Simulation summary

crystal & space group & case & functional & remark & result & measured \\
\hline
CoAu(110) & P4/mmm & 7.8 Å film & EAM (force field) & - & surface energy σ 1.41 J m⁻² & - \\
WTiO$_{4}$ & I$\bar{4}$m2 & - & DFT-PBEsol & - & DOS near E$_{F}$ (about ±0.2 eV) 0.304 states/eV per atom; VRH shear modulus G 109.8 GPa; Hill-averaged Young's modulus 277.4 GPa; elastic constant C$_{11}$ 644.4 GPa; elastic constant C$_{12}$ 117.7 GPa; elastic constant C$_{13}$ 45.72 GPa & - \\
AlSb(110) & - & 8.8 Å film & SCAN & - & CBM depth below vacuum 4.13 eV & electron affinity = 3.65 eV (single crystal, (110) face, photoelectric threshold minus gap) \\
MgCO$_{3}$(110) & Pnma & 4.7 Å film & DFT-PBE & - & CBM depth below vacuum 2.67 eV & - \\
Ta$_{2}$WMo$_{2}$C$_{5}$ & P3m1 & Bi$_\text{W}$, 1 in 4 & rSCAN & doubtful: it includes the strain energy of another functional's geometry & substitution energy 7.55 eV & - \\
VB$_{2}$ & - & (11$\bar{2}$0) thin film, about 8 Å thick, with Cr for the outermost V & WC & - & net magnetization 0.16 μB per atom & - \\
FeCo$_{2}$Si$_{6}$(10$\bar{1}$0) & P$\bar{3}$m1 & 9.8 Å film & DFT-PBE & doubtful: it includes the strain energy of another functional's geometry & surface energy σ 1.88 J m⁻² & - \\
Y2ScSb3 & Immm & - & DFT-PBE & - & mean separation ⟨d⟩ between scandium and its 6 closest neighbors 3.004 Å & - \\
KMgP & Cmme & H$_\text{i}^{0}$, under -4.5% of biaxial strain in the (110) plane (on the ordered crystal's own axes), 24-atom cell, from the pure elements & AM05 & doubtful: it includes the strain energy of another functional's geometry & formation energy E$_{f}$ 1.52 eV & - \\
PtSeTe & P3m1 & Sb$_\text{Te}$, 1 in 9 & PBE+D3(BJ) & - & DOS near E$_{F}$ (about ±0.4 eV) 0.307 states/eV per atom & - \\
Ga$_{3}$AsSb$_{2}$ & I$\bar{4}$m2 & Va$_\text{As}^{0}$, 30-atom cell & DFT-r2SCAN & - & mean radial displacement of the defect's first coordination shell (positive outward) -0.315 Å; largest displacement of a host atom 0.471 Å & - \\
AlGa$_{3}$P$_{4}$ & P$\bar{4}$3m & - & PBEsol+D3(BJ) & - & cell volume per atom 20.1 Å^3/atom & - \\